First-principles data

When a neutral arsenic-on-phosphorus antisite defect ($\mathrm{As_{P}}$) (next to 4 In) in In$_{5}$Al$_{3}$P$_{3}$As$_{5}$ (Pm) (32-atom cell, from the pure elements) is calculated with DFT (PBEsol), the formation energy is 0.14 eV.

When a neutral Ag vacancy (14-fold site) in Pd4Ag3Te (I4/mmm) (32-atom cell, from the pure elements) is calculated with hybrid DFT (HSE06) (remark: doubtful: it includes the strain energy of another functional's geometry), the formation energy is 1.14 eV.

When neutral interstitial nitrogen ($\mathrm{N_{i}}$) in W-Mo compound W$_{8}$Mo (I4/mmm) (27-atom cell, W-rich) is calculated with optB88-vdW (remark: doubtful: it includes the strain energy of another functional's geometry), the formation energy is 1.17 eV.

We ran vdW-DF3-opt2 on a neutral Pt vacancy (4-fold site) in BaPt2As2 (I4/mmm) (30-atom cell, from the pure elements) (remark: doubtful: it includes the strain energy of another functional's geometry) and found that its formation energy is 0.12 eV.

We ran DFT (r2SCAN) on a neutral bromine-on-germanium antisite defect ($\mathrm{Br_{Ge}}$) in Cs$_{2}$GeBr$_{6}$ (Fm-3m) (36-atom cell, from the pure elements) and found that its formation energy is 4.36 eV.

When a neutral Te vacancy (next to 4 Zn) in HgZn3STe3 (Amm2) (32-atom cell, from the pure elements) is calculated with DFT (LDA), the formation energy is 3.24 eV.

We ran DFT (r2SCAN) on a neutral aluminum-on-antimony antisite defect ($\mathrm{Al_{Sb}}$) in Al$_{8}$P$_{3}$As$_{4}$Sb (Pm) (64-atom cell, from the pure elements) and found that its formation energy is 2.28 eV.

When a neutral missing scandium atom ($\mathrm{v_{Sc}}$) (site 3 of 3) in scandium selenide Sc$_{5}$Se$_{8}$ (C2/m) (26-atom cell, Se-rich) is calculated with DFT (r2SCAN) (remark: doubtful: the cell, or its vacuum, may be too small for this result), the formation energy is 2.58 eV.

We ran BEEF-vdW on a neutral missing scandium atom ($\mathrm{v_{Sc}}$) in scandium titanium tin nitride ScTiSnN (P-3m1) (32-atom cell, from the pure elements) (remark: doubtful: it includes the strain energy of another functional's geometry) and found that its formation energy is 3.02 eV.

When a neutral missing hafnium atom ($\mathrm{v_{Hf}}$) in hafnium titanium molybdenum nitride HfTiMo$_{2}$N$_{4}$ (C2/m) (32-atom cell, from the pure elements) is calculated with DFT (PBEsol) (remark: doubtful: it relaxed to a cell whose proportions differ from the given one's by over 8%), the formation energy is 3.32 eV.

When a neutral H interstitial in Pd3Al (P4/mbm) (32-atom cell, Al-rich) is calculated with DFT (r2SCAN) (remark: doubtful), the formation energy is -0.19 eV.

We ran rVV10 on a neutral missing indium atom ($\mathrm{v_{In}}$) (site 4 of 8) in In$_{8}$Te$_{2}$Se$_{3}$S$_{3}$ (Pm) (32-atom cell, from the pure elements) and found that its formation energy is 2.03 eV.

When a neutral missing fluorine atom ($\mathrm{v_{F}}$) in SrZnSbF (P4/nmm) (32-atom cell, from the pure elements) is calculated with DFT (PBEsol), the formation energy is 6.05 eV.

When a neutral cobalt-on-aluminum antisite defect ($\mathrm{Co_{Al}}$) (next to 6 Al, 4 Ni and 4 Ru) in Ru-Co-Ni-Al compound Ru$_{3}$CoNi$_{2}$Al$_{6}$ (Amm2) (24-atom cell, from the pure elements) is calculated with DFT (PBEsol), the formation energy is 1.98 eV.

We ran DFT (r2SCAN) on a neutral Cd interstitial in RbKCd2As2 (P4mm) (24-atom cell, from the pure elements) and found that its formation energy is 2.41 eV.

We ran DFT (r2SCAN) on a neutral copper-on-silicon antisite defect ($\mathrm{Cu_{Si}}$) (3-fold site) in calcium lanthanum copper silicide CaLa$_{2}$Cu$_{4}$Si$_{4}$ (Immm) (33-atom cell, from the pure elements) and found that its formation energy is 1.44 eV.

We ran SevenNet-l3i5 (machine-learned potential) on a neutral Sc interstitial in Sc5CO5 (C2/m) (33-atom cell, from the pure elements) and found that its formation energy is -0.55 eV.

When a neutral nickel-on-copper antisite defect ($\mathrm{Ni_{Cu}}$) in Pt-Ni-Cu compound PtNiCu$_{2}$ (I4/mmm) (32-atom cell, from the pure elements) is calculated with hybrid DFT (HSE06) (remark: doubtful: it includes the strain energy of another functional's geometry), the formation energy is -3.79 eV.

We ran r2SCAN+rVV10 on a neutral missing selenium atom ($\mathrm{v_{Se}}$) (site 4 of 6) in WMo$_{3}$Se$_{6}$Te$_{2}$ (Pm) (24-atom cell, from the pure elements) and found that its formation energy is 3.45 eV.

When a neutral Si-on-Pd antisite in HfPdSi (Pnma) (24-atom cell, from the pure elements) is calculated with r2SCAN+D3(BJ)-ATM, the formation energy is 1.96 eV.

We ran DFT (r2SCAN) on a neutral Bi vacancy in Zr6TiBi2 (P31m) (27-atom cell, from the pure elements) and found that its formation energy is 3.43 eV.

We ran PET-OMAD-S (machine-learned potential) on a neutral missing copper atom ($\mathrm{v_{Cu}}$) in potassium gold copper arsenide K$_{4}$AuCuAs$_{2}$ (C2/m) (32-atom cell, from the pure elements) and found that its formation energy is 0.71 eV.

We ran DFT (r2SCAN) on a neutral missing palladium atom ($\mathrm{v_{Pd}}$) (next to 2 Si) in palladium silicide Pd$_{5}$Si (Cmcm) (36-atom cell, Pd-rich) and found that its formation energy is 1.71 eV.

When a neutral missing aluminum atom ($\mathrm{v_{Al}}$) in hafnium tantalum aluminum carbide Hf$_{2}$TaAlC$_{3}$ (R3m) (28-atom cell, from the pure elements) is calculated with PET-OMat-S (machine-learned potential), the formation energy is 3.81 eV.